Al(Me-amd)(C2H5) adsorbed on Al-terminated Ni2Al3(10-11), Me-amd: N,N'-dimethylacetamidinate
functional: rev-vdW-DF2
shortest bond from adsorbate Al to surface Al: 2.56 Å
shortest bond from adsorbate N to surface Al: 1.99 Å
shortest bond from adsorbate C to surface Al: 2.06 Å
longest Al-C bond length within the adsorbate: 2.52 Å
longest C-C bond length within the adsorbate: 1.54 Å
longest Al-N bond length within the adsorbate: 1.97 Å